Computed values

PBE+D3(BJ) predicts that PtHfSSe3 (P3m1, no. 156) has an a-axis lattice constant of 3.690 Å, a lattice constant c of 11.19 Å, a volumetric mass density of 8.091 g/cc and an average nearest-neighbor distance of 2.548 Å.